Compound	Space group	Case	experimental value	Theory	Remark	Surface energy [J/m2]
tetragonal Cr2VO6(001)	P4_2/mnm	12.8 Å thick film	-	DFT-PBEsol	-	1.6
orthorhombic ordered PtGe0.5Si0.5(010)	Pmc2_1	6.0 Å thick film	-	PET-OMat-S (machine-learned potential)	-	1.4
rock-salt tin(II) telluride(001)	-	12.5 Å thick film	-	rSCAN	doubtful: it includes the strain energy of another functional's geometry	0.2
zinc-blende aluminum arsenide(110)	-	12.2 Å thick film	-	rSCAN	doubtful: it includes the strain energy of another functional's geometry	0.8
orthorhombic ordered Mg0.5Zn0.5O(100)	Cmmm	11.8 Å thick film	-	DFT-PBE	-	2.7
trigonal ordered Cd0.5Zn0.5Te(11-20)	P3m1	6.6 Å thick film	-	DFT (LDA)	-	0.3
trigonal AlCuNi(11-20)	P3m1	4.0 Å thick film	-	DFT-PBE	doubtful: it includes the strain energy of another functional's geometry	1.9
FeSnAs	Pmn21	(100) surface, 6.0 Å film	-	PET-OMat-S (machine-learned potential)	-	0.9
tetragonal tungsten disilicide(100)	-	9.7 Å thick film	-	optB88-vdW	-	2.7
orthorhombic Hg2K(100)	Imma	10.2 Å thick film	-	DFT-PBEsol	-	0.3
alpha-molybdenum disilicide(001)	-	15.6 Å thick film	-	DFT-PBEsol	-	2.6
cubic beryllium telluride(110)	F-43m	9.9 Å thick film	-	r2SCAN+D4	-	0.6
trigonal Zn3SnMg2S3Se3(10-10)	P31m	12.1 Å thick film	-	DFT-PBE	-	0.2
stishovite (SiO2)	P42/mnm	(001) surface, 8.1 Å film	SiO2 (amorphous): mean surface energy = 0.259 J/m² (296 K, surface in air, HF solution calorimetry)	DFT-PBEsol	doubtful: it includes the strain energy of another functional's geometry	3.1
rhombohedral InAlSbBi(11-20)	R3m	9.2 Å thick film	-	SevenNet-0 (machine-learned potential)	-	0.3
orthorhombic GeHfO4(100)	Cmmm	9.8 Å thick film	-	DFT-PBE	-	0.9